Q: What does r²SCAN give for ZrGa8C7 (R-3m)?
A: The shear modulus is 115 GPa and the Young's modulus of elasticity is 277 GPa.

Q: What does r²SCAN give for AgRb2PS4 (P-1, triclinic)?
A: The shear modulus is 9 GPa and the Young's modulus of elasticity is 24 GPa.

Task: estimate the r²SCAN result for beta-NiZn (Pm-3m).
Answer: shear modulus 56 GPa and Young's modulus of elasticity 151 GPa

Task: estimate the PBEsol result for Rh2LiSi2 (P4/mbm, tetragonal).
Answer: shear modulus 77 GPa and Young's modulus of elasticity 202 GPa

Task: estimate the r²SCAN result for chalcopyrite zinc silicon diarsenide.
Answer: shear modulus 49 GPa and Young's modulus of elasticity 121 GPa

Task: estimate the PBEsol result for Nb3B2 (P4/mbm, tetragonal).
Answer: shear modulus 179 GPa and Young's modulus of elasticity 434 GPa

Task: estimate the r²SCAN result for CuRbO (I4/mmm, tetragonal).
Answer: shear modulus 12 GPa and Young's modulus of elasticity 33 GPa

Task: estimate the r2SCAN+rVV10 result for TlNa5F8 (I-4, tetragonal).
Answer: shear modulus 25 GPa and Young's modulus of elasticity 65 GPa